OsBiSe in P21/c by HSE06 -> calculated Eg^dir 1.504 eV